Computed values

A vacancy of Si next to interstitial H in zinc-blende SiGe [F-43m] (an ordered alloy, charge -1, spin 1, about C3v symmetry, nucleus: H with 1 Ge at 1.53 Å, part of the defect, 2.71 Å from the atom with the most spin) was studied in HSE06, where its isotropic ¹H hyperfine coupling a equals -0.90 MHz, its axial ¹H hyperfine coupling b (A∥ = a + 2b) equals 0.38 MHz and its net spin on the atom (in its Voronoi cell) equals 0.075 electrons.